| Compound | Case | Functional | Remark | Result |
|---|---|---|---|---|
| amorphous HfO2 film with TiN(001) top and bottom electrodes and 5.2 × 10¹⁴ cm⁻² of extra oxygen | H on O's site (2.6 Å into the amorphous HfO2 from the electrode's outer plane; nearest its centre are H at 0.0 Å, O at 1.0 Å and O at 1.9 Å) in a stack | PBEsol on r2SCAN geometries | atoms' shifts narrowly missed their lab check; one small model of the interface; the stack has a lower, rebuilt form; atoms move off their sites | average initial-state O 1s BE shift due to the defect for 2 atoms 2.8 Å from its center 0.16 eV; initial-state Hf 4f binding energy shift due to the defect, for a single atom 2.8 Å from the defect centre -0.10 eV; initial-state O 1s binding energy shift due to the defect, for a single atom 3.0 Å from the defect centre 0.21 eV; initial-state N 1s binding energy shift due to the defect, for a single atom 3.1 Å from the defect centre 0.29 eV; initial-state N 1s binding energy shift due to the defect, for a single atom 3.3 Å from the defect centre 0.13 eV; average initial-state O 1s BE shift due to the defect for 2 atoms 3.3 Å from its center 0.12 eV |
| structural model 2 of SiO2 on (001)-oriented Si | O vacancy with added H (charge 0; spin moment 1 μB; 1.1 Å into the Si from the interface; nearest its centre are Si at 1.6 Å, H at 1.6 Å and Si at 1.7 Å) in a stack | PBEsol on HSE06 geometries | atoms' shifts narrowly missed their lab check; one small model of the interface; the passivant doesn't stay bonded at the defect | initial-state O 1s binding energy shift due to the defect, for a single atom 3.0 Å from the defect centre -0.26 eV; average initial-state O 1s BE shift due to the defect for 2 atoms 3.2 Å from its center 0.01 eV; initial-state Si 2p binding energy shift due to the defect, for a single atom 3.3 Å from the defect centre 0.11 eV; initial-state Si 2p binding energy shift due to the defect, for a single atom 3.5 Å from the defect centre -0.03 eV; initial-state Si 2p binding energy shift due to the defect, for a single atom 4.0 Å from the defect centre -0.02 eV; initial-state Si 2p binding energy shift due to the defect, for a single atom 4.3 Å from the defect centre 0.18 eV |
| (001)-oriented monoclinic HfO2 on amorphous SiO2 | O vacancy (charge +2; 1.8 Å into the monoclinic HfO2 from the interface; nearest its centre are O at 1.5 Å, O at 2.2 Å and Hf at 2.2 Å) in a stack | PBEsol on HSE06 geometries | atoms' shifts narrowly missed their lab check; one small model of the interface; atoms move off their sites | defect-induced ΔEB(O 1s) (initial state, one atom 3.3 Å from the defect center, lower of 2 distinct values there) 0.74 eV; initial-state O 1s core-electron binding energy shift (ΔCEBE) induced by the defect on one atom lying 3.3 Å from its centre, the higher in value of 2 classes at that radius 0.89 eV; initial-state Hf 4f binding energy shift due to the defect, for a single atom 3.5 Å from the defect centre 0.75 eV; defect-induced ΔEB(O 1s) (initial state, one atom 3.5 Å from the defect center, lower of 2 distinct values there) 0.69 eV; initial-state O 1s core-electron binding energy shift (ΔCEBE) induced by the defect on one atom lying 3.5 Å from its centre, the higher in value of 2 classes at that radius 1.04 eV |
| amorphous Al2O3 on amorphous InGaZnO4 | interstitial H (charge +1; 2.2 Å into the amorphous InGaZnO4 from the interface; nearest its centre are H at 0.0 Å, O at 1.0 Å and O at 1.8 Å) in a stack | PBEsol on HSE06 geometries | atoms' shifts narrowly missed their lab check; one small model of the interface; includes a wider rearrangement of the stack | initial-state O 1s binding energy shift due to the defect, for a single atom 1.0 Å from the defect centre 0.68 eV; initial-state O 1s binding energy shift due to the defect, for a single atom 1.8 Å from the defect centre 0.44 eV; initial-state O 1s binding energy shift due to the defect, for a single atom 2.4 Å from the defect centre 0.11 eV; initial-state Zn 2p binding energy shift due to the defect, for a single atom 2.5 Å from the defect centre 0.10 eV; initial-state Zn 2p binding energy shift due to the defect, for a single atom 2.6 Å from the defect centre 0.03 eV; initial-state In 3d binding energy shift due to the defect, for a single atom 2.6 Å from the defect centre 0.04 eV |